Computed values

1. chlorine-terminated Si0.5Ge0.5 (100) in the 2×1 reconstruction with singly capped dimer atoms, one impact of a neutral 15 eV Ar atom, perpendicular incidence, path 0.53 Å from Cl lying 2.0 Å above the top and 1.22 Å from Ge lying at the top itself, slab temperature 0 K: r2SCAN molecular dynamics (remark: not checked against measurements; one trajectory, not a mean) substrate broken-bond count (final state) 0.00